[r2SCAN meta-GGA] GaN, defect pair of cadmium replacing gallium and phosphorus replacing nitrogen, energetically preferred configuration in each charge state (remark: the pair may not be bound; not checked against measurements): relaxation volume for q = -1, EF at the VBM = 22.3 Å³, relaxation volume ΔV_rel of the -1 charge state, Fermi energy at the conduction band edge = 16.6 Å³, ∂E^f/∂ε_biax, (001) plane, tensile ε > 0, q = -1, EF = VBM = -429 meV/%, dE^f/dε under [100] uniaxial tension, charge state -1, EF = EV = -145 meV/%
[r2SCAN+rVV10] TiN/ZnO/TiN stack in short circuit ((0001)-oriented wurtzite film, N-terminated (111) electrodes), 8 cation planes thick, rock-salt TiN strained to fit the film, single domain, at the interface that the polarization points away from (remark: not checked against measurements; an electrode reconstructed; an interface reacted; the film reconstructed here): areal number density of film Zn to electrode N contacts = 1.6 per nm², minimum distance between Zn in the film and N in the electrode = 1.93 Å, mean contact distance d(Zn_film–N_electrode) = 1.93 Å, areal number density of film Zn to electrode Ti contacts = 9.5 per nm², minimum distance between Zn in the film and Ti in the electrode = 2.77 Å, mean contact distance d(Zn_film–Ti_electrode) = 2.96 Å
[rev-vdW-DF2] adsorbed CCCC(CF3)O → adsorbed CCCC(CF2)O + adsorbed F on θ-CuAl2(101) with Al/Cu termination (remark: not checked against measurements; the surface itself rearranges): reaction energy for separately adsorbed reactants and products = -1.07 eV
[HSE06 hybrid DFT] MgO (space group Fm-3m), Co on Mg's site, charge +2, spin 1/2, about D3d symmetry, nucleus: Mg with 6 O at 2.07 to 2.13 Å, 2.99 Å from the atom with the most spin, mean of 12 alike: atomic spin population (Voronoi partitioning) = 0.001 electrons